First-principles data

## (0001)-oriented α-Al₂O₃ with its surface hydroxylated to 15.3 bridging OH per nm², Cl atom (in Cl2Ti; bonded to Ti; accepting an H bond from O; one of 2 alike) of the adsorbed product of the step O-H* + O-TiCl3* → (O)2TiCl2* + HCl (earlier: TiCl4 binds at O-H and loses Cl as HCl), adsorbed at an areal density of 0.73/nm²
PBEsol ΔSCF on r2SCAN+rVV10 geometries results
remark: its lab check passed, but had no case like this; the product may have lower forms
BE(Cl 2p3/2) relative to E_vac of the surface prior to adsorption (single-line experimental calibration): 202.36 eV

## hydroxylated monoclinic HfO2(-111), with 2.3 terminal OH and 2.3 bridging OH per nm², reaction OH* + CF3COOH → O2CCF3* + H2O (surface group's replacement), 1.31 nm² cell
HSE06-D3(BJ)//r2SCAN+rVV10 results
remark: not checked against measurements; a barrierless path may exist; a higher saddle may lie on the way; the saddle covers only a later part of the step; the saddle covers only part of the step; the saddle may be that of another motion
reverse activation energy from the adsorbed products: 0.30 eV

## a-In-Ga-O (cation ratio In:Ga = 1:1), O atom (bonded to 1 In and 2 Ga; 3.94 Å from the defect) at interstitial H (charge -1; as H on metal; nearest metals Ga at 1.5 Å, Ga at 1.7 Å, Ga at 2.9 Å, In at 3.0 Å and In at 3.3 Å)
LAK on r2SCAN geometries results
remark: such values missed their lab check; a learned potential made the glass; usually not the lowest form at this charge; the sign means little, as η is near 1
C_Q(¹⁷O): -5.17 MHz

## the reaction Ni(tmeda)Cl2* + AlCl3* → Ni(tmeda)Cl* + AlCl4* on Al-terminated Ni2Al3(10-11), tmeda: tetramethylethylenediamine
optB88-vdW//rev-vdW-DF2 results
remark: this method puts whole depositions too far uphill
reaction energy for separately adsorbed reactants and products: 0.22 eV